With r2SCAN+rVV10, we obtain for Mg₈InBi₆ (space group R3̄) a net magnetization of 0.00 Bohr magnetons per atom.
With r2SCAN+rVV10, we obtain for Au₂SiS₃ (space group P1̄) a net magnetization of 0.00 Bohr magnetons per atom.
With r2SCAN+U, we obtain for Y5V2O12 (space group P-1) a net magnetization of 0.00 Bohr magnetons per atom.
With r²SCAN, we obtain for Hf₂TlB₃ (space group P6̄m2) a net magnetization of 0.00 Bohr magnetons per atom.
Calculations on Ca3Si2Te6 (space group P-31c) with r²SCAN yield a net magnetization of 0.00 Bohr magnetons per atom.
Calculations on Ba2Be2HfO6 (space group R-3m) with r²SCAN yield a net magnetization of 0.00 Bohr magnetons per atom.
Calculations on CdZn8O8(OH)F (space group Cmc21) with HSE06+D3 yield a net magnetization of 0.00 Bohr magnetons per atom.
Calculations on GdBi6InGe4Te15 (space group P3) with r2SCAN+rVV10 (remark: the magnetic order is undecided) yield a net magnetization of 0.26 Bohr magnetons per atom.
With r2SCAN+rVV10, we obtain for NaPb₁₄GdS₁₆ (space group Fmm2) (remark: the magnetic order is undecided) a net magnetization of 0.22 Bohr magnetons per atom.
With r²SCAN, we obtain for Na4MgAl2SnO8 (space group C2) a net magnetization of 0.00 Bohr magnetons per atom.
Calculations on Li₆Mg₅Ni₁₄Cu₄Bi₁₆ (space group R3̄m) with r2SCAN+rVV10 yield a net magnetization of 0.00 Bohr magnetons per atom.
With r²SCAN, we obtain for HfPt₅Ge (space group P4/mmm) a net magnetization of 0.00 Bohr magnetons per atom.
With r2SCAN+U, we obtain for YFeSb₂O₆ (space group P3̄1c) a net magnetization of 0.00 Bohr magnetons per atom.
With r²SCAN, we obtain for CaAlBO₄ (space group Pnma) a net magnetization of 0.00 Bohr magnetons per atom.
With r²SCAN, we obtain for Ba₅LaTh₂₅P₃₂ (space group P2/m) a net magnetization of 0.00 Bohr magnetons per atom.
With r2SCAN+rVV10, we obtain for Ag₃BiSe₄ (space group C2/m) a net magnetization of 0.00 Bohr magnetons per atom.
With r²SCAN, we obtain for In₂Ta₄O₁₁ (space group R3̄c) a net magnetization of 0.00 Bohr magnetons per atom.
With r²SCAN, we obtain for V₂B₅ (space group C2/m) a net magnetization of 0.00 Bohr magnetons per atom.
Calculations on NbGeSb (space group Pnma) with r²SCAN yield a net magnetization of 0.00 Bohr magnetons per atom.
With r²SCAN, we obtain for ThO (space group Fm3̄m) a net magnetization of 0.00 Bohr magnetons per atom.
With r²SCAN, we obtain for Ti2W2N3 (space group I4/mmm) a net magnetization of 0.00 Bohr magnetons per atom.
Calculations on Al2SiS2 (space group R-3m) with r2SCAN+D4 yield a net magnetization of 0.00 Bohr magnetons per atom.
With HSE, we obtain for Zr₂(CN₂)N₂ (space group P3̄m1) a net magnetization of 0.00 Bohr magnetons per atom.
Calculations on PtRhSe₂ICl (space group P1̄) with rev-vdW-DF2 yield a net magnetization of 0.00 Bohr magnetons per atom.
Calculations on In₃P₆N₁₃ (space group R3m) with r²SCAN yield a net magnetization of 0.00 Bohr magnetons per atom.
Calculations on ordered NaIn₀.₅Ga₀.₅Ge₂N₄ (space group Pc) with r2SCAN+rVV10 yield a net magnetization of 0.00 Bohr magnetons per atom.
Calculations on NaSr₂O(PO₄) (space group I4/mcm) with r²SCAN yield a net magnetization of 0.00 Bohr magnetons per atom.
Calculations on Ni₇Rh₂O₁₀ (space group P1̄) with r2SCAN+U yield a net magnetization of 0.11 Bohr magnetons per atom.
Calculations on ordered Cd₀.₇₅Zn₀.₂₅O (space group Pmn2₁) with r²SCAN yield a net magnetization of 0.00 Bohr magnetons per atom.
Calculations on MnFe₅Al₂ (space group P4̄m2) with r²SCAN yield a net magnetization of 1.88 Bohr magnetons per atom.
Calculations on GeSi₄H₂ (space group P3̄m1) with r2SCAN+D4 yield a net magnetization of 0.00 Bohr magnetons per atom.
With r²SCAN, we obtain for In2SiO5 (space group Pnnm) a net magnetization of 0.00 Bohr magnetons per atom.